Q: What does LDA give for MgTl2Se4 (space group P-42m)?
A: The volume is 27.3 Å³ per atom.

Q: What does r²SCAN+D3(BJ) give for TiPt2Se5Te (space group Cm) (at a pressure of 3 GPa)?
A: The volume is 21.6 Å³ per atom.

Q: What does PET-MAD-S 1.6 (machine-learned potential) give for Fr2AsOF5 (space group I4mm)?
A: The volume is 21.1 Å³ per atom.

Q: What does r²SCAN give for MnRu2Sb (space group Fm-3m)?
A: The volume is 14.9 Å³ per atom.

Q: What does PET-MAD-S 1.6 (machine-learned potential) give for InAl2PAs2 (space group I-4m2)?
A: The volume is 23.8 Å³ per atom.

Q: What does MS0 give for AuNO3 (space group R-3c)?
A: The volume is 13.5 Å³ per atom.

Task: estimate the EAM (force field) result for PtPd2 (space group P-3m1).
Answer: volume 14.7 Å³ per atom

Q: What does HSE06 give for Hf2PdSi2 (space group Immm) (at a pressure of 4.5 GPa)?
A: The volume is 16.1 Å³ per atom.